Calculated properties

Formula, Space group, Case, Method, Remark, Result
4H-SiC, "P63mc, #186", "point defect O(C), 4H polytype, charge +2, on the C site with 4 Si at 1.88 to 1.90 Å, atom: Si with 3 C at 1.84 Å and 1 O at 2.00 Å, 2.0 Å from the defect", r2SCAN meta-GGA, -, net Bader charge on Si in the ground state 2.75 e; Δq_Bader(Si) relative to the pristine bulk 0.01 e
OH-terminated amorphous HfO2 (6.7 OH nm⁻²), -, "reaction SiH3Me → SiH2Me* + H* (SiH3Me = methylsilane), slab cell with a surface area of 1.19 nm²", r2SCAN+rVV10, not checked against measurements; one patch of a glass that a learned potential made; the product is barely a minimum, "ΔE, separated reactants → adsorbed products 0.22 eV"
wurtzite CdS, -, point defect N(i), G0W0 from r2SCAN + r2SCAN+rVV10 relaxation energies, a lower state may be missing; not converged with the cell's size; not checked against measurements, (0/1-) defect level above the top of the valence band 2.33 eV
the gas-phase dissociation Sn(OH)(Me-amd) → Sn(OH) + Me-amd, -, "Me-amd: N,N'-dimethylacetamidinato", r2SCAN-D4//ωB97X-D3(BJ), not checked against measurements, bond dissociation energy (BDE) at 0 K 3.35 eV